Simulation summary

[HSE06] ferroelectric orthorhombic ZrO₂, substitutional calcium on the zirconium site: Ca–O nearest-neighbour bond length for charge 0 = 2.14 Å, off-center displacement of Ca (charge state 0) = 0.23 Å, Ca–O nearest-neighbour bond length for charge -2 = 2.21 Å, off-center displacement of Ca (charge state -2) = 0.05 Å
[rev-vdW-DF2] the reaction SiHN(C(CH3)(NCH3))(CH3)* → Me-amd* + SiH* on Ni-terminated δ-Ni2Si(100) (axes b < a < c), Me-amd: N,N'-dimethylacetamidinate (remark: this method missed its lab check): activation barrier relative to the adsorbed reactant = 0.72 eV
[optB88-vdW on rev-vdW-DF2 geometries] bare (110)-oriented molybdenum surface, ordered monolayer of the amine C10H6F17N (R-NH2 → RNH2*, R = 1H,1H,2H,2H-perfluorodecyl), packing density 2.86 molecules/nm², 1 per supercell (remark: not checked against measurements): monolayer formation energy per molecule from the uncoated substrate and the vapor (negative values favorable) = -2.35 eV
[rev-vdW-DF2] an adlayer of atomic Ir on Al/Ir-terminated IrAl(110), 1.02 nm² cell: electron work function at a surface coverage of 1.0 nm⁻² = 5.06 eV, average Bader charge per adsorbate at a coverage of 1.0 nm⁻² = -1.11 e, electron work function at a surface coverage of 15.6 nm⁻² = 5.60 eV, average Bader charge per adsorbate at a coverage of 15.6 nm⁻² = -0.39 e
[one-shot HSE06 on r2SCAN+rVV10 orbitals and geometries] a free-standing (-101) film of 8 cation layers cut from monoclinic (P21/c) HfO2, with 5 H2O taken up on each face per 35 Å² cell (remark: not checked against measurements; some molecules are loosely bound and turn easily; sensitive to the arrangement of H; the k-mesh can miss a band edge): ionisation potential referenced to the higher of the two faces' vacuum levels = 6.84 eV, lower of the two faces' vacuum levels minus the valence band edge energy = 6.73 eV, electron affinity χ on the side with the higher vacuum level = 1.03 eV, electron affinity Eea of the termination with the lower vacuum energy = 0.92 eV, computed electronic band gap (counting any surface states) = 5.81 eV
[PBEsol on rescaled r2SCAN geometries (VASP)] Ge (space group Fd3̄m, No. 227), interstitial platinum at an intrinsic stacking fault on the (111) plane, q = 0, with respect to the lowest-energy site in the bulk (remark: not checked against measurements): segregation energy at a site with 6 germanium neighbours, 0.0 Å from the fault centre = -0.315 eV
[rev-vdW-DF2//r2SCAN+rVV10] methylated a-SiO₂ representing SiOCH, with surface densities of 2.8 nm⁻² for Si-CH₃ and 1.4 nm⁻² for OH, inhibitor layer of isopropanol (bound by iPrOH + OH* → C3H7O* + H2O), 1.45 nm² of surface per supercell (remark: r2SCAN+rVV10 missed its lab check on layers' densities and losses; another form might fill its gaps; one patch of a glass that a learned potential made; the slab may have a lower form; this layer may not form): reaction energy per additional molecule on increasing the coverage from 0 to 0.7 nm⁻² = -0.27 eV, reaction energy per additional molecule on increasing the coverage from 0.7 to 1.4 nm⁻² = 0.96 eV
[ωB97X-D3(BJ)] gaseous Ga(NEtMe)2⁻, singlet, anion of: bis(ethylmethylamido)gallium: zero-point vibrational energy = 5.945 eV
[r2SCAN+rVV10] wurtzite AlN with Mg on 8.33% of the cation sites and Si on 8.33% of the cation sites, (0001) film at +2% biaxial strain, one quasi-random Al40Mg4Si4N48 cell (remark: this method missed its lab check): ε∞,⊥ = 4.28, electronic contribution-only relative permittivity ε∞,33, 3 ∥ c = 4.44
[ωB97X-D3(BJ)] gaseous TiCl4(OH2), name: aquatetrachlorotitanium: zero-point vibrational energy = 0.844 eV, smallest harmonic wavenumber = 68 cm-1, ω_max (harmonic) = 3905 cm-1
[rev-vdW-DF2] surface reaction SiI₂N(CH₃)₂_ads → N(CH₃)₂_ads + SiI₂_ads on tetragonal MoSi₂(112), Si termination (remark: this method missed its lab check): activation barrier relative to the adsorbed reactant = 0.24 eV
[ωB97M-V//r2SCAN+rVV10] InMe3 adsorbed on Si(100)-(2×1), with one OH and one H on each dimer, and every OH on the same side of the row, molecular adsorption, coverage 0.85 nm⁻² (remark: not checked against measurements): E_ads (negative for stable adsorption) = -0.95 eV
[PBEsol (partly with r2SCAN force constants) + T-matrix and Boltzmann transport] zincblende GeSi, substitutional nickel on the germanium site, ordered cell, neutral defect density 1e20 cm⁻³ (remark: the same calculation in r2SCAN missed its lab check; rough, as its electronic state depends on the k-points; the real, disordered material conducts heat much less well; the force constants are rough): phonon thermal conductivity at room temperature with mean free paths limited to 20 nm by boundary scattering = 6.58 W/(m K), phonon thermal conductivity at room temperature with mean free paths limited to 100 nm by boundary scattering = 11.9 W/(m K), phonon thermal conductivity at room temperature with mean free paths limited to 1000 nm by boundary scattering = 16.9 W/(m K)
[r2SCAN] amorphous phase of InGaZnO₄ (3 K/ps quench), Zn atom (bonded to 4 O; 2.07 Å from the defect) at an O vacancy (charge +2; the missing O was bonded to 1 In, 1 Ga and 2 Zn; nearest metals Zn at 2.1 Å, In at 2.2 Å, Zn at 2.3 Å, Ga at 2.6 Å and Ga at 3.6 Å) (remark: such values missed their lab check; a learned potential made the glass; includes a lasting rearrangement of the glass): ⁶⁷Zn quadrupole coupling C_Q (eQV_zz/h) = -22.2 MHz, EFG asymmetry parameter η = 0.59
[r2SCAN] B-substituted 4H-SiC (P63mc, 2.08% of C atoms replaced, dopant density 1.0×10²¹ cm⁻³), r2SCAN cell dimensions of the dopant-free crystal, periodic neutral dopants, k site 4-fold coordinated by Si, local point group 3m, spin-orbit effects excluded (remark: not checked against measurements; another form is close in energy, and other methods may prefer it; one dopant per cell can't show mixed charge states): free-hole count per dopant = 1
[r2SCAN+rVV10] amorphous Si3N4 with 4.3 NH2 and 4.3 NH per nm², etch step (*N)3SiF + HF(g) → (*N)2SiF2 + *NH (HF breaking the Si-N back bond), at the Si that starts bonded to F at 1.60, N at 1.73, N at 1.76 and N at 1.78 Å, whose 1.78 Å bond breaks, 1.16 nm² cell (remark: its edge-sharing tetrahedra may be unusually reactive; one patch of a glass that a learned potential made; one site of one small amorphous model; the surface is metastable, as it has a lower form): ΔE_ZPE for forming the product from the separated reactants = 0.13 eV
[r2SCAN+rVV10] amorphous SiO₂ with one OH group per six Si atoms (Si₃₆O₇₅H₆ model), reaction Si-O + NH3 → Si-NH2 + H-O of one molecule with one Si-O bond, site selected as typical, Si–O distance 1.61 Å, first shell of 4 O for the attacked Si and 2 Si for the leaving O, Si–O–Si = 134° (remark: the glass is a bond-switching model): ZPE(pre-reaction complex) − ZPE(free molecule) − ZPE(empty glass) = 0.07 eV, reaction-energy zero-point correction ΔZPE (free gas and pristine glass as reference) = 0.07 eV
[PBEsol] Zn at the Σ17 (410)[001] symmetric tilt grain boundary in fcc Cu, one solute atom per 0.79 nm² (remark: the same calculation in r2SCAN missed its lab check): solute segregation energy to the lowest-energy site from a substitutional site in bulk Cu (negative if bound) = -0.21 eV
[rev-vdW-DF2] an adlayer of ZrCp on Si-terminated ZrSi2(021) (axes c < a < b), 0.92 nm² cell (remark: not checked against measurements): average formation energy per adsorbate with respect to solid Zr, CH₄ gas and H₂ gas, 1.1 adsorbates/nm² = 2.74 eV, average formation energy per adsorbate with respect to solid Zr, CH₄ gas and H₂ gas, 2.2 adsorbates/nm² = 2.95 eV, average formation energy per adsorbate with respect to solid Zr, CH₄ gas and H₂ gas, 3.3 adsorbates/nm² = 3.22 eV, average formation energy per adsorbate with respect to solid Zr, CH₄ gas and H₂ gas, 4.4 adsorbates/nm² = 3.61 eV
[HSE06 on r2SCAN geometries] InGaZnO₄ in the R3m structure with 11.1% Sb occupancy of the Zn positions (dopant density 1.4×10²¹ cm⁻³), Ga/Zn layer-ordered crystal, periodic neutral dopants, pristine r2SCAN cell, no SOC (remark: not checked against measurements): folding-corrected band slope dE/dk at the Fermi surface relative to the undoped band's = 0.93, spectral weight retained by the unfolded band at EF = 82 %, relative Sb weight in the band's Fermi-surface states = 3.7 %, band weight on replaced host atom (undoped, at FS) = 0.9 %
[r2SCAN] scandium-doped wurtzite GaN (50% of cation sites), (0001) epitaxial film, 0% biaxial strain, alloy modeled by one Ga₂₄Sc₂₄N₄₈ SQS (remark: not checked against measurements): static dielectric constant in the c-plane, strain-clamped = 11.15, εzz (static, z ∥ c) at constant strain = 15.33
[PBE0-D3(BJ)//ωB97X-D3(BJ)] dissociative electron attachment to gas-phase RuHF yielding RuH⁻ + F (remark: not checked against measurements; a ground state's spin is unsure): reaction threshold energy from thermochemistry at 0 K = 3.70 eV
[ωB97X-D3(BJ)] gaseous AsMe2Ph, name: dimethyl(phenyl)arsine: zero-point vibrational energy = 4.532 eV
[r2SCAN ΔSCF on r2SCAN+rVV10 geometries] gaseous 1-isopropylcyclopentadiene (iPrCpH), C atom (bonded to H and 2 C; C-C 1.35 to 1.46 Å; the higher in binding energy of 2 such), isolated molecule: carbon 1s ionisation energy referred to the vacuum level and calibrated against one measured line = 290.04 eV, XPS chemical shift of C 1s vs. C bonded to 4 H in CH₄(g) = -0.80 eV, initial-state component of the C 1s binding energy shift with respect to C coordinated by 4 H atoms in gaseous CH₄ = 0.40 eV, C 1s core-level shift minus its initial-state part, relative to C bonded to 4 H in gas-phase CH₄ = -1.20 eV